DFT results

Compound  Symmetry  Theory  Heat of formation [eV per atom]
Ge2MgSc  #123  r2SCAN+D3(BJ)-ATM  -0.46